Calculations on Mg2Cu3P (P63/mmc) with PET-OMat-S (machine-learned potential) yield an incompressibility of 95 GPa. Calculations on MgHgZn2Te4 (P3m1) with PET-OMat-S+D3(BJ) (machine-learned potential) yield an incompressibility of 42 GPa. With PBEsol, we obtain for Y4AuAl3 (P4/mmm) an incompressibility of 73 GPa. Calculations on YSc5Ga2O2 (Amm2) with PBEsol yield an incompressibility of 101 GPa. With MACE-MPA-0 (machine-learned potential), we obtain for Ti5V3O16 (P1) an incompressibility of 175 GPa. With PET-OMat-S (machine-learned potential), we obtain for CsKCa2Bi2 (P4mm) an incompressibility of 15 GPa. With HSE06, we obtain for Cs2CuAgO2 (Fmmm) an incompressibility of 24 GPa. With PBEsol, we obtain for Ca3Ir4Sn4 (I-43m) an incompressibility of 111 GPa. With MACE-MPA-0 (machine-learned potential), we obtain for Sr4CuNi3Ge2Si2 (Fmm2) an incompressibility of 28 GPa. With PET-MAD-S 1.6 (machine-learned potential), we obtain for In4GaAs5 (I4/m) an incompressibility of 66 GPa. Calculations on La2Co2BC3 (P1) with MACE-MPA-0 (machine-learned potential) yield an incompressibility of 155 GPa. Calculations on ZrInTe (I4/mmm) with PBEsol yield an incompressibility of 91 GPa. Calculations on K3Ag2AuAs2 (C2/m) with PET-OMat-S (machine-learned potential) yield an incompressibility of 22 GPa. Calculations on CaNiAgGe (P4/nmm) with PET-OMat-S (machine-learned potential) yield an incompressibility of 53 GPa. Calculations on Ge (P43212) with PET-OMAD-S (machine-learned potential) yield an incompressibility of 55 GPa. Measurements on it find a bulk modulus of 76 GPa (Ge-III, st12, pressure derivative fixed at 5, compression). Calculations on Al2S2Te (C2/m) with r2SCAN+D3(BJ) yield an incompressibility of 29 GPa.